Task: estimate the rev-vdW-DF2//r²SCAN+rVV10 result for the reaction H2O(g) → OH* + H* (dissociative adsorption) at two neighbouring top atoms (bare Si and bare Si) on H-covered Si(111) surface, apart from the reacting sites (lateral cell area of 1.15 nm²) (remark: not checked against measurements).
Answer: E_ads before reaction (negative = bound) -0.92 eV and reaction energy from separated reactants to product -2.87 eV

Task: estimate the ωB97M-V//r²SCAN+rVV10 result for the reaction O-Ta(NMe2)4* + H2O → O-Ta(NMe2)3(OH)* + HNMe2 (co-reactant's ligand exchange; following O-H* + Ta(NMe2)5 → O-Ta(NMe2)4* + HNMe2; the grafted Ta is bonded to one O of the surface) on α-cristobalite SiO2(101) terminated by 4.9 non-geminal single silanol groups per nm² (lateral cell area of 1.63 nm²) (remark: not checked against measurements).
Answer: E_ads before reaction (negative = bound) -0.65 eV, E_rxn (separated products vs. separated reactants) -0.40 eV, overall reaction energy at the best site found, separated reactants to separated products -0.60 eV, energy change from separated reactants to products still adsorbed on the surface -1.45 eV and E_des (product) 1.05 eV